compound  theory  remark  result
gas-phase reaction AlMe2Cl(PH3) → AlMe2Cl + PH3  a collision-limit estimate on ωB97M-V//PBE0-D3(BJ)  not checked against measurements  log10 k_∞ (s⁻¹), upper bound, 200 °C 12.3; log10 k_∞ (s⁻¹), upper bound, 300 °C 13.1
gas-phase reaction B(NMe2)(OH)2 → B(OH)2 + NMe2  a collision-limit estimate on ωB97M-V//PBE0-D3(BJ)  not checked against measurements  log10 k_∞ (s⁻¹), upper bound, 200 °C -34.7; log10 k_∞ (s⁻¹), upper bound, 300 °C -25.3; log10 k_∞ (s⁻¹), upper bound, 400 °C -18.7
the gas-phase reaction S(OEt)2 → S(OEt) + OEt  a collision-limit estimate on PBE0-D3(BJ)  not checked against measurements  log10 k_∞ (s⁻¹), upper bound, 200 °C -7.1; log10 k_∞ (s⁻¹), upper bound, 300 °C -2.3; log10 k_∞ (s⁻¹), upper bound, 400 °C 1.1
gas-phase reaction Zn(MeCp)2 → Zn(MeCp) + MeCp  a collision-limit estimate on PBE0-D3(BJ)  not checked against measurements  log10 k_∞ (s⁻¹), upper bound, 200 °C -6.1; log10 k_∞ (s⁻¹), upper bound, 300 °C -1.5; log10 k_∞ (s⁻¹), upper bound, 400 °C 1.7